At the PBEsol level, Fe2P-type Pt₂Ge shows a density of states within about 0.4 eV of the Fermi level of 0.263 states/eV per atom.
At the HSE06 level, a lead-for-gallium substitution in VNiGa (P-6m2) (1 in 12) shows a density of states within about 0.4 eV of the Fermi level of 0.566 states/eV per atom.
At the r2SCAN-L level, an iridium-for-selenium substitution (site 3 of 3) in ZrSe₃ (P2₁/m) (1 in 24) shows a density of states within about 0.4 eV of the Fermi level of 0.160 states/eV per atom, a spin polarisation near the Fermi level of -22.86 %, a net spin moment of the cell of 1 μB and a largest spin moment on one atom of 0.797 μB.
At the r2SCAN level, a neutral vacant palladium site (site 4 of 4) in ZrPd₉Sb₂ (P4/mmm) (24-atom cell) shows a density of states within about 0.4 eV of the Fermi level of 0.472 states/eV per atom.
At the r2SCAN level, a beryllium-for-manganese substitution in L12 MnNi₃ (1 in 8) shows a density of states within about 0.4 eV of the Fermi level of 0.659 states/eV per atom, a spin polarisation near the Fermi level of -30.26 %, a net spin moment of the cell of 39.76 μB and a largest spin moment on one atom of 3.638 μB.
At the GAM level, NbGeAs (P4/nmm) shows a density of states within about 0.4 eV of the Fermi level of 0.297 states/eV per atom.
At the PBEsol level, a neutral Zn vacancy (site 5 of 6) in ScNi2Zn10 (P-1) (26-atom cell) shows a density of states within about 0.4 eV of the Fermi level of 0.442 states/eV per atom.
At the r2SCAN level, Al4N2PAs (Cm) shows a density of states within about 0.4 eV of the Fermi level of 0.078 states/eV per atom.